| Formula | Symmetry | System | Functional | Remark | Result |
|---|---|---|---|---|---|
| Y4PtAl3 | Pmm2 | - | WC | - | average DOS within approximately ±0.2 eV of the Fermi level 0.851 states/eV per atom |
| Sr2WO4 | #139 | (100) in-plane biaxial strain of +3%, no out-of-plane cell relaxation | r2SCAN meta-GGA | - | average DOS within approximately ±0.2 eV of the Fermi level 0.334 states/eV per atom; strain-induced change in total energy 23.79 meV/atom; average of the two in-plane principal stresses (tension taken as positive) 8.564 GPa |
| Ti3Cu4SiGe | P-6 | - | DFT (PBEsol) | - | average DOS within approximately ±0.2 eV of the Fermi level 0.479 states/eV per atom |
| Hf5Pb | #65 | in the Nb5Pb lattice | r2SCAN meta-GGA | - | average DOS within approximately ±0.2 eV of the Fermi level 1.161 states/eV per atom |
| MgPd3Cu2 | #164 | +3% biaxial strain parallel to (10-10) | r2SCAN meta-GGA | doubtful: the k-mesh, or the interpolation on it, may be too coarse | average DOS within approximately ±0.2 eV of the Fermi level 0.212 states/eV per atom |
| Co6SiGe3 | Cm | - | r2SCAN meta-GGA | doubtful: the average over energy may be far from the value at the Fermi level itself, and can even change the other way | average DOS within approximately ±0.2 eV of the Fermi level 0.386 states/eV per atom |
| PbPt2S3Se3 | #8 | - | HSE06 hybrid DFT | - | average DOS within approximately ±0.2 eV of the Fermi level 0.050 states/eV per atom |
| SrAuAl2Ge | #107 | P = 1 GPa | LAK | - | average DOS within approximately ±0.2 eV of the Fermi level 0.229 states/eV per atom |
| HfTaGaC | #164 | - | DFT-LDA | - | average DOS within approximately ±0.2 eV of the Fermi level 0.282 states/eV per atom |
| Mo3Si2 | #127 | - | WC | - | average DOS within approximately ±0.2 eV of the Fermi level 0.645 states/eV per atom |
| PaRu2In | #225 | -0.8% biaxial strain parallel to (001) | DFT (PBEsol) | doubtful: the average over energy may be far from the value at the Fermi level itself, and can even change the other way | average DOS within approximately ±0.2 eV of the Fermi level 0.780 states/eV per atom; average electron speed at the Fermi level 1.722 10⁵ m/s |
| MnCr3Ga4 | #123 | - | DFT (PBEsol) | - | average DOS within approximately ±0.2 eV of the Fermi level 0.651 states/eV per atom; spin polarisation in the vicinity of the Fermi level -48.84 %; shear modulus (VRH average) 43.12 GPa; Hill-averaged Young's modulus 117.5 GPa; elastic constant C11 159.6 GPa; elastic constant C12 149.1 GPa |
| Pd3Cu7 | #12 | uniaxial strain ∥ [001]: +2.4% | r2SCAN+D3(BJ) | - | average DOS within approximately ±0.2 eV of the Fermi level 0.306 states/eV per atom; strain-induced change in total energy 3.503 meV/atom; σ_uniaxial (tensile > 0) 3.669 GPa |
| Al4NAs3 | #38 | - | DFT (PBEsol) | - | average DOS within approximately ±0.2 eV of the Fermi level 0.136 states/eV per atom |
| B2 RuGa | Pm-3m | +1.5% biaxial strain in the (001) plane, other dimensions held | optB88-vdW | - | average DOS within approximately ±0.2 eV of the Fermi level 0.996 states/eV per atom; average electron speed at the Fermi level 4.469 10⁵ m/s; strain-induced change in total energy 8.111 meV/atom; average of the two in-plane principal stresses (tension taken as positive) 5.863 GPa |
| AlB2-type TaB2 | - | uniaxial strain ∥ [11-20]: +1.2% | DFT (PBEsol) | - | average DOS within approximately ±0.2 eV of the Fermi level 0.327 states/eV per atom; average electron speed at the Fermi level 8.773 10⁵ m/s; strain-induced change in total energy 2.064 meV/atom; σ_uniaxial (tensile > 0) 5.959 GPa |
| Ti2CrIr2CuGa2 | P-4m2 | +1.5% uniaxial strain along [100] | r2SCAN meta-GGA | - | average DOS within approximately ±0.2 eV of the Fermi level 0.412 states/eV per atom; spin polarisation in the vicinity of the Fermi level -23.99 %; highest spin magnetic moment among all atomic sites 2.053 μB |
| Hf4Zr2FeAs2 | #38 | ε = -3% along [010], all other strain components zero | HSE12 | - | average DOS within approximately ±0.2 eV of the Fermi level 0.436 states/eV per atom; strain-induced change in total energy 13.96 meV/atom; σ_uniaxial (tensile > 0) -8.235 GPa |
| Ni2MoS2Se4 | P3m1 | - | vdW-DF-cx | - | average DOS within approximately ±0.2 eV of the Fermi level 0.458 states/eV per atom |
| Nb8Re | #139 | - | DFT (PBEsol) | - | average DOS within approximately ±0.2 eV of the Fermi level 1.114 states/eV per atom; shear modulus (VRH average) 36.62 GPa; Hill-averaged Young's modulus 103.5 GPa; elastic constant C11 290.2 GPa; elastic constant C12 141.5 GPa; elastic constant C13 159.8 GPa |
| Ge2PbSe2Te2 | #12 | - | rev-vdW-DF2 | - | average DOS within approximately ±0.2 eV of the Fermi level 0.442 states/eV per atom |
| NbO | #221 | shear strain of +4.5% between the [001] and [110] directions | AM05 | - | average DOS within approximately ±0.2 eV of the Fermi level 0.400 states/eV per atom; strain-induced change in total energy 8.829 meV/atom; shear stress σ_s 5.060 GPa |
| Hf3Sn | #194 | - | HSE06 hybrid DFT | - | average DOS within approximately ±0.2 eV of the Fermi level 0.643 states/eV per atom |
| CoNi5 | P-62m | - | DFT-LDA | - | average DOS within approximately ±0.2 eV of the Fermi level 1.518 states/eV per atom; spin polarisation in the vicinity of the Fermi level -79.39 %; highest spin magnetic moment among all atomic sites 1.662 μB |